First-principles data

Formula, Symmetry, Functional, Result
Sr2MgAl, P4/mmm, r²SCAN, mean Bader charge (Sr) 1.20 e; mean Bader charge (Mg) -0.85 e; mean Bader charge (Al) -1.55 e
TaMoS4, Cmm2, r²SCAN+rVV10, mean Bader charge (Ta) 1.89 e; mean Bader charge (Mo) 1.30 e; mean Bader charge (S) -0.80 e
KSrB₁₂, Fm3̄m, r²SCAN, mean Bader charge (K) 0.79 e; mean Bader charge (Sr) 1.55 e; mean Bader charge (B) -0.19 e
antiperovskite Ti₃AlN, -, r²SCAN, mean Bader charge (Ti) 1.14 e; mean Bader charge (Al) -1.36 e; mean Bader charge (N) -2.08 e
La₃Ir₂Ge₄, C2/m, r²SCAN, mean Bader charge (La) 1.59 e; mean Bader charge (Ir) -1.40 e; mean Bader charge (Ge) -0.49 e
Zr₃PS₃, I4₁32, r²SCAN, mean Bader charge (Zr) 1.89 e; mean Bader charge (P) -1.94 e; mean Bader charge (S) -1.24 e
La₂RhTe, R3̄m, r²SCAN+rVV10, mean Bader charge (La) 1.48 e; mean Bader charge (Rh) -1.69 e; mean Bader charge (Te) -1.26 e
HfCo₂Cu, P4/mmm, r²SCAN, mean Bader charge (Hf) 1.52 e; mean Bader charge (Co) -0.53 e; mean Bader charge (Cu) -0.46 e
Ca₅CuAg₄, P4/mmm, r²SCAN, mean Bader charge (Ca) 1.32 e; mean Bader charge (Cu) -1.34 e; mean Bader charge (Ag) -1.32 e
FeRuSb₆, C2/m, r²SCAN+rVV10, mean Bader charge (Fe) 0.16 e; mean Bader charge (Ru) -0.50 e; mean Bader charge (Sb) 0.06 e
Pd₃Pt₃Au₂, C2/m, r²SCAN, mean Bader charge (Pd) 0.11 e; mean Bader charge (Pt) -0.09 e; mean Bader charge (Au) -0.03 e
CaBi₂NiO₆, P2₁/c, r²SCAN+U, mean Bader charge (Ca) 1.58 e; mean Bader charge (Bi) 1.90 e; mean Bader charge (Ni) 1.56 e; mean Bader charge (O) -1.15 e
Ti4NbC3N2, R-3m, r²SCAN, mean Bader charge (Ti) 1.84 e; mean Bader charge (Nb) 1.81 e; mean Bader charge (C) -1.88 e; mean Bader charge (N) -1.76 e
HfBe₂, P6/mmm, r²SCAN, mean Bader charge (Hf) 1.31 e
La₃Pd₄Sn₆, Pnma, r²SCAN, mean Bader charge (La) 1.53 e; mean Bader charge (Pd) -1.01 e; mean Bader charge (Sn) -0.09 e
AgGa₃Al₄, Imm2, r²SCAN, mean Bader charge (Ag) -0.95 e; mean Bader charge (Ga) -0.58 e; mean Bader charge (Al) 0.68 e